When Ag4BiSb in F-43m is calculated with LDA, the average DOS within approximately ±0.4 eV of the Fermi level is 0.363 states/eV per atom.